(101) face of alpha-cristobalite SiO2 carrying 4.9 hydroxyls per square nanometre as single silanols, C atom (in C9H24HfN3; bonded to 3 H and C; one of 3 alike) of the adsorbed product of the step O-H* + Hf(NEtMe)4 → O-Hf(NEtMe)3* + HNEtMe, coverage 0.61 per nm² / r2SCAN on r2SCAN+rVV10 geometries (remark: the product may have lower forms) / ground-state Bader charge of C: 0.00 e / Bader charge of C with the core hole (hole charge included): -1.14 e / change in adsorbate Bader electron population from the ground state to the core-hole state (overestimates electron transfer): 0.06 / spread of the C 1s initial-state shifts across like atoms (highest minus lowest): 0.23 eV